Calculated properties

Calculations on Zr3SSe2Te3 [P3m1] with r2SCAN+rVV10 yield a V/N of 28.0 Å3/atom. Calculations on V2Cr3Ru [R-3m] with MACE-MPA-0 (machine-learned potential) (remark: without LO-TO splitting) yield an ω_max(Γ) of 314 cm^-1. With DFT-r2SCAN, we obtain for Au3TaSe4 [Ima2] a mass per unit volume of 8.912 g/cm^3, a mean nearest-neighbour distance of 2.476 Å, a unit-cell edge length a of 7.846 Å, a b of 7.958 Å and a lattice constant c of 12.98 Å. With DFT-HSE06, we obtain for WSi2 [Pnma] an electronic density of states near the Fermi level (within about 0.4 eV) of 0.070 states/eV per atom. Calculations on Ga2ZnCoSr [#123] with MACE-MPA-0 (machine-learned potential) yield a bulk modulus B of 68 GPa. With BEEF-vdW, we obtain for Al4CuCaGe2 [#166] an electronic density of states near the Fermi level (within about 0.2 eV) of 0.210 states/eV per atom. With GLLB-SC, we obtain for Al4ZrGeS10 [Amm2] (+0.5% biaxial strain in the (100) plane) (remark: doubtful) a CBM effective mass of 1.06 m_0. Calculations on Cd2HgZnS4 [Pm] (+3% biaxial strain in the (001) plane) with HSE06@PBE yield a calculated band gap of 1.53 eV. Calculations on HfRh5Ni2 [I4/mmm] with DFT-PBEsol yield a V/N of 13.5 Å3/atom. Calculations on Ti3CrC2N2 [#187] (on the lattice of CrMo3C2N2) with DFT-PBEsol yield a R(589 nm) of 46.78 %, a refractive index at a wavelength of 589 nm of 3.418, a k at 589 nm of 2.484, a refractive index at a wavelength of 193 nm of 2.330 and a k at 193 nm of 2.069. With DFT-r2SCAN, we obtain for W2Ru5Co [Amm2] a Hill-averaged shear modulus GH of 175.6 GPa, a Hill Young's modulus EH of 446.9 GPa, a Poisson's ratio (Hill) of 0.273, a speed of sound (longitudinal, polycrystalline) of 6.291 km s⁻¹, a transverse elastic wave velocity in the polycrystal of 3.518 km s⁻¹ and a Debye temperature from elastic constants of 488.1 K. With SevenNet-l3i5 (machine-learned potential), we obtain for NiMg2O3 [#164] a min. optical phonon freq. at Γ (imag. as negative) of 169.8 cm^-1. With DFT-PBEsol, we obtain for Sc3Sn3Si2 [P-62m] a V/N of 20.4 Å3/atom. Calculations on Pt2Cu3Au3 [Pm] (Pm order with 43% unlike pairs) with EAM (force field) yield a Debye temperature from elastic constants of 215.4 K. With HISS, we obtain for COS [#160] (at 3 GPa) a calculated band gap of 6.15 eV. Calculations on AsTe [Fm-3m] (+0.5% uniaxial strain along [001]) with HISS+SOC yield a V/N of 25.1 Å3/atom.